Calculated properties

r2SCAN+D3(BJ)-ATM run on C7H8Cl2O4 (space group C2) finished: calculated min. direct gap = 4.061 eV
HSE06 hybrid DFT run on AlGa2InP4 (space group P-42m) finished: calculated band-gap energy = 2.29 eV